| Crystal | Symmetry | Case | Theory | Remark | Defect formation energy [eV] |
|---|---|---|---|---|---|
| C4TaWZr2 | P2/m, monoclinic | neutral vacant Zr site (site 1 of 2), supercell size: 32 atoms, reference: pure elements | HSE06 | doubtful: it includes the strain energy of another functional's geometry | 5.92 |
| MoN3Nb2 | P-6m2, hexagonal | neutral vacant Mo site, supercell size: 48 atoms, reference: pure elements | r²SCAN+SOC | - | -0.88 |
| Ga2La2Zn | C2/m, monoclinic | neutral H at an interstitial site, supercell size: 30 atoms, reference: pure elements | LDA | doubtful: it includes the strain energy of another functional's geometry | -1.14 |
| AlAs7Ga2In4 | R3m, rhombohedral | neutral vacant In site (site 3 of 4), supercell size: 56 atoms, reference: pure elements | PET-MAD-S 1.6 (machine-learned potential) | - | 3.40 |
| Hf3SSe3Te2 | P3m1, trigonal | neutral vacant Te site (site 1 of 2), supercell size: 36 atoms, reference: pure elements | MS-PBEl | doubtful: it includes the strain energy of another functional's geometry | 2.87 |
| Al4In2P5Sb | P3m1, trigonal | neutral vacant Al site (site 4 of 4), supercell size: 36 atoms, reference: pure elements | r²SCAN+D4 | doubtful: it includes the strain energy of another functional's geometry | 4.71 |
| Pd5Au2Al | I4/mmm | neutral Pd vacancy (next to 4 Al and 8 Pd), 32-atom cell, from the pure elements | LAK | doubtful: it includes the strain energy of another functional's geometry | 0.01 |
| AlCa2Ni4Si3 | P-4m2, tetragonal | neutral H at an interstitial site, supercell size: 30 atoms, reference: pure elements | SevenNet-0 (machine-learned potential) | - | -0.15 |
| BiIrY | P31m, trigonal | neutral vacant Ir site (next to 3 Bi and 6 Y), supercell size: 27 atoms, reference: pure elements | r²SCAN+D3(BJ) | - | 0.48 |
| ordered InP0.8As0.2 | C2/m, monoclinic | neutral O at an interstitial site, supercell size: 30 atoms, reference: pure elements | LDA | doubtful: it includes the strain energy of another functional's geometry | -2.56 |
| Ta4V3 | P6/mmm | neutral Ta vacancy (15-fold site), 28-atom cell, V-rich | PET-OMAD-S (machine-learned potential) | - | 3.91 |
| Al2Cu5V | Pmmm, orthorhombic | neutral Cu antisite on the vanadium site, supercell size: 32 atoms, reference: pure elements | HSE06 | doubtful: it includes the strain energy of another functional's geometry | 0.50 |
| In2PAs | Pmm2 | neutral In vacancy (site 2 of 5), 32-atom cell, from the pure elements | AM05 | doubtful: it includes the strain energy of another functional's geometry | 4.04 |
| IrK3LiO4 | C2/c, monoclinic | neutral vacant K site (4-fold site), supercell size: 36 atoms, reference: pure elements | PBEsol | - | 2.02 |
| AlAs3In5Sb3 | P3m1, trigonal | neutral In antisite on the Sb site (site 2 of 3), supercell size: 36 atoms, reference: pure elements | PET-OMat-S (machine-learned potential) | - | 1.19 |
| V11Ir | C2/m | neutral V vacancy (site 4 of 5), 24-atom cell, V-rich | r²SCAN | - | 3.39 |
| Ba2Ga4PtZn3 | P-4m2, tetragonal | neutral interstitial Ba, supercell size: 30 atoms, reference: pure elements | SOGGA11 | doubtful: it includes the strain energy of another functional's geometry | 3.91 |
| ordered In0.8Ga0.2P0.4As0.6 | P1, triclinic | neutral vacant As site (site 3 of 3), supercell size: 30 atoms, reference: pure elements | MS1 | doubtful: it includes the strain energy of another functional's geometry | 2.64 |
| Al3Ni2Sc | P63/mmc, hexagonal | neutral Al antisite on the Ni site, supercell size: 48 atoms, reference: pure elements | vdW-DF-cx | doubtful: it includes the strain energy of another functional's geometry | 1.01 |
| B4Co4MgSc | P4/mmm, tetragonal | neutral vacant Sc site, supercell size: 40 atoms, reference: pure elements | LDA | doubtful: it includes the strain energy of another functional's geometry | 4.92 |
| Co2Cu3Zr3 | P31m, trigonal | neutral Cu antisite on the Zr site, supercell size: 24 atoms, reference: pure elements | r²SCAN | - | 1.72 |
| Si11Sn | C222, orthorhombic | neutral Sn antisite on the Si site (site 5 of 5), 24-atom supercell, Sn-rich conditions | LDA | doubtful: it includes the strain energy of another functional's geometry | 0.51 |
| As5Ga6InP2 | Cm, monoclinic | neutral vacant As site (site 4 of 5), supercell size: 42 atoms, reference: pure elements | HSE06 | doubtful: it includes the strain energy of another functional's geometry | 3.98 |
| Ge3NTi5 | P63/mcm, hexagonal | neutral N antisite on the Ge site, supercell size: 36 atoms, reference: pure elements | SG4 | doubtful: it includes the strain energy of another functional's geometry | 1.62 |
| ordered Hg0.375Zn0.625Te | Cm, monoclinic | neutral vacant Te site (site 3 of 6), supercell size: 32 atoms, reference: pure elements | HSE06 | doubtful: it includes the strain energy of another functional's geometry | 3.33 |
| Mn2Cl2BrI | Cm | neutral Cl vacancy (site 1 of 2), 24-atom cell, from the pure elements | HSE06 | doubtful: it includes the strain energy of another functional's geometry | 4.28 |
| Nb3Ru7Ir2 | P-4m2 | neutral Ru vacancy (site 1 of 4), 48-atom cell, from the pure elements | r²SCAN+D3(BJ)-ATM | - | 2.53 |
| PdTa5W4 | P4/mmm, tetragonal | neutral Ta antisite on the W site (8-fold site), supercell size: 40 atoms, reference: pure elements | PET-OMAD-S (machine-learned potential) | - | 0.17 |
| InSb5Se4Te5 | - | neutral Sb-on-Se antisite (site 1 of 4) in a sheet, 30-atom cell, from the pure elements | HSE06 | doubtful: it includes the strain energy of another functional's geometry | 1.11 |
| Cd2P2Ra | I4/mmm, tetragonal | neutral vacant Cd site, supercell size: 25 atoms, reference: pure elements | MS-PBEl | - | 1.49 |
| Ca2PtSrY | P4/mmm, tetragonal | neutral vacant Y site, supercell size: 30 atoms, reference: pure elements | r²SCAN | - | 1.64 |
| AuK5O2Te | P4/mmm, tetragonal | neutral Te antisite on the Au site, supercell size: 36 atoms, reference: pure elements | optB86b-vdW | doubtful: it includes the strain energy of another functional's geometry | -0.04 |